Calculated properties

1. trigonal Al1 As2 In3 P2 (P3m1, trigonal), -4.5% uniaxial deformation along [1-100]: HSE06 calculated lowest direct band-gap energy E_dir 0.909 eV, E_strained − E_unstrained 15.25 meV per atom, σ (uniaxial, tension positive) -4.136 GPa
2. orthorhombic Hg1 Mg2 Se4 Zn1 (Pmm2, orthorhombic): r2SCAN density ρ 5.017 g/cm³, mean nearest-neighbour distance 2.527 Å, a-axis lattice constant 4.194 Å, b-axis lattice constant 8.435 Å, c 5.899 Å, average distance between Se and its 4 nearest neighbours 2.571 Å